First-principles data

interstitial H near the interface of amorphous HfO2 on amorphous In3GaZn2O8, 6.2 Å into the amorphous HfO2 from interface 2, bonded to 1 O at charge +1, bonded to 3 Hf at charge -1 | DFT (r2SCAN) (remark: one site in one model; one charge is only metastable; the same calculation in HSE06 missed its lab check) | transition level above valence band of amorphous In3GaZn2O8 (+1/-1): 2.97 eV
wurtzite GaN alloyed with Mg and Zr at 8.33% and 8.33% of the cation sites, respectively, σ = 0, monodomain, single SQS configuration, Ga₄₀Mg₄Zr₄N₄₈ | r²SCAN+rVV10 (remark: this method missed its lab check) | piezoelectric constant d33: 5.5 pm/V | piezoelectric constant d31: -2.4 pm/V | piezoelectric constant d15: -3.7 pm/V | piezoelectric constant d33,f of a clamped film (along c): 3.89 pm/V
AlN (aluminium nitride), interstitial Ta atom (Taᵢ) | hybrid DFT (HSE06) (remark: a lower state may be missing; spin-orbit coupling matters here, and is left out; less sure for a partly filled d or f shell; the host's gap may be too narrow; this method missed its lab check) | transition level above valence band (0/-1): 4.74 eV | transition level below conduction band (0/-1): 0.86 eV
H interstitial defect in the vicinity of the nitrided SiO₂/4H-SiC{0001} polar-face interface, 1.5 Å into the amorphous SiO2 from interface 1, the Si face, (0001), of 4H-SiC against nitrided SiO2, bonded to 1 C at charge +2, bonded to 1 C at charge -1 | HISS (remark: one site in one model; shallow levels aren't counted; includes a wider rearrangement of the stack) | stable charge with the Fermi level at the VBM of 4H-SiC: 1 e | stable charge with the Fermi level at the CBM of 4H-SiC: -1 e